- Hf5Ti2C7 (P-1), Zr substituting for Hf (site 3 of 3), 1 in 10: MS-PBEl (remark: doubtful: it includes the strain energy of another functional's geometry) energy of substitution 0.18 eV
- Cd3Zn3S4Te2 (P3m1), Sb substituting for Te (site 2 of 2), 1 in 8: PET-OMat-S (machine-learned potential) energy of substitution 1.44 eV